Computed values

According to r2SCAN+rVV10, the reaction B-N + NH3 → B-NH2 + H-N of one molecule with one B-N bond in amorphous SiBCN containing 8 atomic percent hydrogen (modeled as Si28B24N54C8H10) (at one 1.44 Å bond picked as typical, with the attacked B bonded to 2 N and 1 C, and the leaving N to 2 B and 1 Si at angles of 98° and 129° to the bond, in the product) (remark: the glass is a bond-switching model; the attacked bond doesn't fully break) has a distance of the departing nitrogen atom from the attacked boron atom of 1.64 angstrom, a B–N distance (attacked atom to the molecule's N) of 1.52 angstrom, a distance between the attacking molecule's nitrogen and the transferring hydrogen of 2.43 angstrom and an internuclear distance r from the migrating H to the leaving-group N of 1.03 angstrom.